DFT results

[r2SCAN+rVV10] HfI4 adsorbate on non-crystalline SiO2 with an areal density of 4.1 OH groups per nm², coverage 0.69 per nm², intact (remark: one small patch, and a learned potential made the glass; the surface is metastable, as it has a lower form): deformation energy of the surface = 0.71 eV, deformation energy of the adsorbate = 1.12 eV, interaction energy of the deformed adsorbate and surface = -3.19 eV, nonlocal dispersion term of the adsorption energy = -0.54 eV, zero-point energy change on adsorption = 0.01 eV, highest harmonic wavenumber of the adsorbate = 198 cm-1